First-principles data

Calculations on the (100) face of Ca1 Ga2 Ru1 in Pnma, orthorhombic (3.7 Å film) with DFT-HSE06 (remark: doubtful: it includes the strain energy of another functional's geometry) yield a surface energy γ of 1.24 J/m^2.